According to r2SCAN+rVV10, Cu2RhCl6 (P-1) has a nearest neighbours (Cu–Cl) of 2.19 Å and a nearest neighbours (Rh–Cl) of 2.34 Å. At the DFT-r2SCAN level, BiNi2SnO6 (R3) shows a nearest neighbours (Ni–O) of 2.01 Å, a nearest neighbours (Sn–O) of 2.05 Å and a nearest neighbours (Bi–O) of 2.22 Å. At the r2SCAN+rVV10 level, BaVP (P4/nmm) shows a nearest neighbours (V–P) of 2.44 Å and a nearest neighbours (Ba–P) of 3.21 Å. According to r2SCAN+U, nickel(II) antimonate (P4_2/mnm) has a nearest neighbours (Sb–O) of 1.98 Å and a nearest neighbours (Ni–O) of 2.04 Å. According to r2SCAN+rVV10, TaRhS4 (Pmn2_1) has a nearest neighbours (Ta–S) of 2.32 Å and a nearest neighbours (Rh–S) of 2.36 Å. At the DFT-r2SCAN level, Bi3In5S12 (C2/m) shows a nearest neighbours (In–S) of 2.52 Å and a nearest neighbours (Bi–S) of 2.63 Å. At the DFT-r2SCAN level, Ag6AuSn2 (C2/c) shows a nearest neighbours (Ag–Ag) of 2.74 Å, a nearest neighbours (Ag–Sn) of 2.84 Å and a nearest neighbours (Au–Sn) of 2.89 Å. According to r2SCAN+rVV10, HgGa4As4Se (R3m) has a nearest neighbours (Ga–Se) of 2.40 Å, a nearest neighbours (Ga–As) of 2.45 Å and a nearest neighbours (Hg–As) of 2.53 Å. According to DFT-r2SCAN, Zr2CO (C2/c) has a nearest neighbours (Zr–C) of 2.24 Å and a nearest neighbours (Zr–O) of 2.31 Å. At the DFT-r2SCAN level, niobium monoarsenide (P-6m2) shows a nearest neighbours (Nb–As) of 2.63 Å. At the DFT-r2SCAN level, stannite CuZn2GaSe4 shows a nearest neighbours (Cu–Se) of 2.42 Å, a nearest neighbours (Ga–Se) of 2.43 Å and a nearest neighbours (Zn–Se) of 2.45 Å. At the DFT-r2SCAN level, Sr2Cu3O5 (Immm) shows a nearest neighbours (Cu–O) of 1.93 Å and a nearest neighbours (Sr–O) of 2.59 Å. According to r2SCAN+U+rVV10, ordered MnBr1.5Cl0.5 (C2/m) has a nearest neighbours (Mn–Cl) of 2.56 Å and a nearest neighbours (Mn–Br) of 2.66 Å. According to DFT-r2SCAN, CoPdP (P4/nmm) has a nearest neighbours (Co–P) of 2.20 Å and a nearest neighbours (Pd–P) of 2.32 Å. At the r2SCAN+rVV10 level, InBrF (C2/m) shows a nearest neighbours (In–F) of 2.12 Å and a nearest neighbours (In–Br) of 2.69 Å. According to DFT-r2SCAN, Cu5Sc5O13 (P1) has a nearest neighbours (Cu–O) of 1.82 Å and a nearest neighbours (Sc–O) of 2.05 Å. At the r2SCAN+rVV10 level, BaIr (R-3m) shows a nearest neighbours (Ir–Ir) of 2.52 Å and a nearest neighbours (Ba–Ir) of 3.30 Å. According to r2SCAN+U, CrO2 (Pnma) has a nearest neighbours (Cr–O) of 1.86 Å. According to DFT-r2SCAN, BT2 (Pnma) has a nearest neighbours (Ti–O) of 1.74 Å and a nearest neighbours (Ba–O) of 2.73 Å. At the r2SCAN+U level, BaNi4O8 (R-3m) shows a nearest neighbours (Ni–O) of 1.87 Å and a nearest neighbours (Ba–O) of 2.68 Å. At the r2SCAN+rVV10 level, BaScPt (P4/nmm) shows a nearest neighbours (Sc–Pt) of 2.70 Å and a nearest neighbours (Ba–Pt) of 3.51 Å. According to DFT-r2SCAN, ordered ScSe0.75S0.25 (Cmmm) has a nearest neighbours (Sc–S) of 2.54 Å and a nearest neighbours (Sc–Se) of 2.71 Å. At the r2SCAN+rVV10 level, silver(II) trifluoromethanesulfonate (P-1) shows a nearest neighbours (C–F) of 1.33 Å, a nearest neighbours (S–O) of 1.44 Å and a nearest neighbours (Ag–O) of 2.17 Å. According to r2SCAN+rVV10, ordered Cd0.25Zn0.75Te (P-43m) has a nearest neighbours (Zn–Te) of 2.65 Å and a nearest neighbours (Cd–Te) of 2.79 Å.